Calculated properties

compound & symmetry & case & functional & remark & result \\
\hline
bixbyite indium sesquioxide & Ia-3 & W_In-Al_In pair & PBE0 & - & binding energy (positive if they attract) (Al_In(0) + W_In(+3) → Al_In–W_In(+3)) 0.18 eV \\
monoclinic hafnium dioxide & - & N_O-Ba_Hf pair & PBE0 & Ba_Hf–N_O(+4) may not be converged; the host may rearrange around Ba_Hf–N_O(+4); the host may rearrange around Ba_Hf(0) & binding energy (positive if they attract) (Ba_Hf(0) + N_O(+4) → Ba_Hf–N_O(+4)) 2.06 eV \\
vanadium nitride V₈N & P4₂/mnm & dilute Sc_V center & r2SCAN & with a chemical potential of -0.03 eV for the replaced atom & heat of solution from its element 0.82 eV \\
β-Zn2V2O7 & C2/m & (021) surface, ending in O over O, from the bulk band edges & r2SCAN & - & ionization potential 8.0 eV \\